DFT results

1. Sr2MnReO6 (space group Fm-3m): PBEsol (remark: doubtful) D(E) averaged from about 0.2 eV below to about 0.2 eV above EF 0.355 states/eV per atom, DOS spin polarization near EF -13.13 %, largest atomic spin magnetic moment 2.857 μ_B